r2SCAN gives MgTlBiCl₆ in P312, #149 (biaxially strained by -2.4% in the (11-20) plane) a lattice constant a of 6.752 Å, a lattice constant c of 6.777 Å, a density of 3.942 g/cm³, a mean distance to the nearest neighbour of 2.611 Å, a shortest distance from Bi to its first shell of neighbours of 2.702 Å and a longest distance from Bi to its first shell of neighbours of 2.733 Å.

MACE-MPA-0 (machine-learned potential) predicts that Mg₂ScAg in F-43m, #216 has a shear modulus (Hill average) of 27.87 GPa, a Young's modulus (Hill average) of 72.24 GPa, an elastic constant C11 of 77.57 GPa, an elastic constant C12 of 49.78 GPa, an elastic constant C44 of 44.27 GPa and a Poisson's ratio (Hill average) of 0.296.